| Crystal | Space group | Functional | Result | measured |
|---|---|---|---|---|
| Lu2PBr2 | P-3m1 | r²SCAN+rVV10 | transparency bandwidth above the lowest plasmon energy 0.85 eV; energy width of the hyperbolic regime 1.40 eV; chroma in the L*a*b* color space 24; color coordinate L* 45; a* (+ red, − green) 1; color coordinate b* -24 | - |
| KHCl2 | I4/mcm, No. 140 | r²SCAN+rVV10 | theoretical density 2.04 g/cm³; decomposition energy (negative if stable) -21 meV/atom; cohesion energy 2.97 eV/atom | - |
| Sr3PdGa5 | P-62m | PBEsol | theoretical density 5.47 g/cm³; density of states at the Fermi level 0.70 per eV per atom | - |
| CsYbAuHg3 | P3m1, No. 156 | PBEsol | total magnetic moment per atom 0.00 μB per atom | - |
| KMgAlF6 | Imma, No. 74 | r²SCAN | ε∞ 1.84; minimum optical vibrational frequency -48 cm^-1; maximum phonon frequency ω_max at Γ (with NAC) 720 cm^-1 | - |
| Tl2CaV2O7 | R-3m | a learned potential, on a structure that the potential relaxed and DFT didn't | V_MLIP (MLIP-relaxed geometry, not DFT-relaxed) 18.78 Å³ per atom; formation energy from a machine-learning potential on its own relaxed structure without DFT relaxation -2.231 eV/atom; MLP-predicted formation energy with respect to competing phases for a structure relaxed by the MLP only, without DFT 52 meV/atom | - |
| TiMoReAl | F-43m | PBE | theoretical density 9.79 g/cm³; decomposition energy (negative if stable) 257 meV/atom; cohesion energy 5.79 eV/atom; density of states at the Fermi level 1.30 per eV per atom | - |
| Ca2LuAsO6 | R-3, No. 148 | r²SCAN | volume 11.9 Å³ per atom | - |
| Rb2LiTlF6 | Fm-3m, No. 225 | r²SCAN | total magnetic moment per atom 0.00 μB per atom | - |
| LiPt2Be | P4/mmm, No. 123 | phonons alone in r²SCAN, at 300 K | electron MFP at 300 K from r²SCAN 34.5 nm | - |
| ScHO | P21/c | r²SCAN | volume 11.1 Å³ per atom | - |
| CaSnF6 | R-3, No. 148 | HSE06 | calculated E_gap 8.15 eV | - |
| M'-type LuTaO4 | - | r²SCAN+rVV10 | theoretical density 9.91 g/cm³; decomposition energy (negative if stable) -70 meV/atom; cohesion energy 7.64 eV/atom | LuTaO4 (phase not stated): density = 9.75 g/cm³ |
| K2MgBi6 | P-3m1, No. 164 | r²SCAN | theoretical density 7.40 g/cm³; cohesion energy 2.11 eV/atom; density of states at the Fermi level 0.555 per eV per atom | - |
| Pb2HgBr6 | P-31m, No. 162 | optB86b-vdW | theoretical density 5.99 g/cm³ | - |
| BaPb3S4 | I4/mmm, No. 139 | HSE06 | calculated minimum direct energy gap 1.38 eV | - |